With PBEsol, we obtain for a Sn-for-Mg substitution (13-fold site) in hexagonal GaMg2 (space group P-62m) (1 in every 18 substituted) a ΔE_sub of 0.26 eV.
With LDA, we obtain for a Ge-for-Al substitution in trigonal AlNbZrC (space group P-3m1) (1 in every 8 substituted) a near-Fermi-level density of states (DOS, window half-width ≈ 0.4 eV) of 0.385 states/eV per atom.
Calculations on the (100) surface of BaAgSF (space group P4/nmm) (12.6 Å film) with HSE06 yield an IP of 4.51 eV.
With HSE06, we obtain for a neutral V vacancy (site 1 of 2) in Ta4V2C3 (space group P3m1) (36-atom cell, from the pure elements) (remark: doubtful: it includes the strain energy of another functional's geometry) a defect formation energy of 5.14 eV.
Calculations on the (100) surface of Zr2PtGe2 (space group P4/mbm) (9.8 Å film) with HSE06 yield a work function of 3.50 eV.
Calculations on orthorhombic CoTeBr (space group Pmmn) with MVS yield a maximum spin magnetic moment on a single atom of 0.333 μ_B.
Calculations on TiO2 (space group P6222) with revTPSS yield a formation energy of -2.90 eV atom⁻¹. As measured, TiO2 (rutile, P42/mnm) has a formation enthalpy of -944 kJ/mol (298 K).
Calculations on a neutral Fe vacancy defect (site 6 of 6) in monoclinic Ni4PtCoFe6 (space group Cm) (36-atom cell, μ_i = μ_i(pure element)) with HSE06 (remark: doubtful: it includes the strain energy of another functional's geometry) yield a defect formation energy of 1.17 eV.
With LDA, we obtain for Ge substituting for In (next to 2 As and 2 P) in In3PAsSb (space group P-4m2) (1 in 12) (remark: doubtful) a ΔE_sub of 0.93 eV.
With r2SCAN, we obtain for monoclinic Ag3Pt5 (space group C2/m) a near-Fermi-level density of states (DOS, window half-width ≈ 0.4 eV) of 0.851 states/eV per atom.
With HSE06, we obtain for a neutral Ge vacancy defect (site 1 of 2) in monoclinic TiZrGe4O12 (space group C2) (simulation box of 36 atoms) a calculated widest band gap in the vicinity of the Fermi level of 1.601 eV, a calculated gap between the highest occupied and lowest unoccupied levels of 1.601 eV, a net spin magnetization integrated over the cell of 2 μ_B and a maximum spin magnetic moment on a single atom of 0.525 μ_B.
Calculations on monoclinic Cr8C7P (space group C2) with PBEsol yield a mean atomic volume of 8.3 A^3/atom.
With r2SCAN, we obtain for Co substituting for Ga in Ga2S3 (space group I41md) (1 in 16) a net spin magnetization integrated over the cell of 2 μ_B and a maximum spin magnetic moment on a single atom of 1.849 μ_B.
With HSE06, we obtain for the (110) surface of HfZrTi2N4 (space group P4mm) (11.0 Å film) a calculated E_g of 0.00 eV.
Calculations on a Si-for-As substitution (site 2 of 2) in trigonal Ga2InP2As (space group P3m1) (1 in every 6 substituted) with r2SCAN yield a ΔE_sub of 1.69 eV.
Calculations on an Y-for-Ta substitution in L12 Co3Ta (space group Pm-3m) (1 in every 8 substituted) with v2-sregTM yield a near-Fermi-level density of states (DOS, window half-width ≈ 0.4 eV) of 0.941 states/eV per atom.